When an In atom (bonded to 5 O and 1 H; to 6 O without the defect; 2.09 Å from the defect) at an O vacancy holding one H (charge +1; as H on metal; the missing O was bonded to 3 In and 1 Zn; nearest metals Zn at 1.8 Å, In at 2.2 Å, In at 2.3 Å, In at 2.5 Å and Zn at 3.0 Å) in InGaZnO4 (amorphous) is calculated with LAK on r2SCAN geometries (remark: such values missed their lab check, which had only other elements; a learned potential made the glass), the C_Q(¹¹⁵In) is -222 MHz.
When Cu substituting for Hf (Cu_Hf) in ordered Hf0.5Zr0.5O2 (Pc, #7) (polar orthorhombic phase, Hf and Zr in alternate (001) planes, charge +2, spin 3/2, about C1 symmetry, nucleus: Hf with 7 O at 2.04 to 2.21 Å, 3.64 Å from the atom with the most spin) is calculated with r2SCAN on HSE06 geometries (remark: hardly checked against measurements for such a metal; a lower, rearranged state exists; the isotropic part lacks core polarization), the isotropic hyperfine coupling constant of ¹⁷⁷Hf is -8.80 MHz and the ¹⁷⁷Hf dipolar HFC A_dip (A∥ = A_iso + 2A_dip) is 0.18 MHz.
When a loss peak (mostly the B-F stretch of F bonded to B) in the infrared difference spectrum (after less before, reacting groups only, field normal to the surface, 20 cm-1 line width) of the step F* + BF2* → BF3 (earlier: BF3 dissociates at its bond to F) on clean Ru(0001) (simulation cell of 1.0 nm²) is calculated with r2SCAN+rVV10 (remark: such values missed their lab check in r2SCAN+rVV10; the product may have lower forms), the harmonic vibrational wavenumber ν̃ is 1230 cm-1.
When RuO4 adsorbed on a full inhibitor layer of (dimethylamino)trimethylsilane (bound by SiMe3(NMe2) + H* → SiC3H9* + C2H7N; 2.8 per nm²), less one molecule per cell, on non-crystalline SiO2 with 4.1 surface OH groups per square nanometer (supercell area of 1.45 nm²) is calculated with optB88-vdW//r2SCAN+rVV10 (remark: not checked against measurements; one patch of a glass that a learned potential made; the slab has a lower form), the adsorption energy of the intact molecule, negative when bound is -0.57 eV.
We ran r2SCAN+rVV10 on one CO2 molecule in hydrogenated amorphous silicon (a-Si:H) containing 10% hydrogen (H12Si108 supercell) (site of lowest insertion energy in one supercell, nearest atom of the unperturbed glass 2.8 Å from its center, tightest contact O–Si 2.87 Å, thermal motion neglected) (remark: a learned potential made the glass; for the intact gas, which may also react with the glass) and found that its net Bader charge on the molecule is -0.18 e, its largest bond distance within the molecule is 1.169 Å, its max. atomic displ. (host atoms) is 0.16 Å and its glass-network distortion energy ΔE_dist is 0.15 eV.
When the etch step F2(g) → F (on a further Si and a further Si) + F (on the site's own Si), with the surface's Si-Si parted (the first reaction of F2 near the Si-Si dimer bond of (*Si)2(*SiH)SiH) on Si(100) 2×1 with both atoms of every dimer bearing one H (cell area 1.18 nm²) is calculated with r2SCAN+rVV10 (remark: not checked against measurements), the E(product) − E(separated reactants) is -5.95 eV.
We ran LAK + Boltzmann transport with a constant relaxation time on L11 PtCu (R-3m) (r2SCAN structure) (remark: the same calculation in r2SCAN missed its lab check on Hall coefficients for a constant mean free path; the mean Hall coefficient's sign depends on the scattering that is assumed; so anisotropic that a polycrystal's value can lie far from the mean) and found that its initial slope dρ_H/dB of the ordinary Hall resistivity for B ∥ a at 295 K (negative if electron-like) is 0.003 ×10⁻¹⁰ m³/C, its weak-field ordinary Hall constant at 295 K for a c-axis field (positive if hole-like) is 1.38 ×10⁻¹⁰ m³/C and its direction-averaged ordinary low-field Hall coefficient RH at 295 K (negative for electrons) is 0.463 ×10⁻¹⁰ m³/C.
We ran transition-state theory on optB88-vdW//r2SCAN+rVV10 on the reaction O-H* + Hf(NMe2)4 → O-Hf(NMe2)3* + HNMe2 (Hf(NMe2)4 = tetrakis(dimethylamido)hafnium) at a full inhibitor layer of butylphosphonic acid (bound by BuPO3H2 + OH* → PC4H10O3* + H2O; 3.4 per nm²), less one molecule per cell, on non-crystalline TiO2 with 4.1 surface OH groups per square nanometer (1.46 nm² periodic slab, gas held at 10 Pa) (remark: not checked against measurements; an unconfirmed saddle; one patch of a glass that a learned potential made; the reference layer relaxed to a lower form; the separated products may be too high; with estimated vibrations) and found that its log10 of the site-normalized net reaction rate in s⁻¹ at 150 °C, with competing channels neglected is -11.7, its log10 of the site-normalized net reaction rate in s⁻¹ at 250 °C, with competing channels neglected is -9.7 and its log10 of the site-normalized net reaction rate in s⁻¹ at 350 °C, with competing channels neglected is -8.4.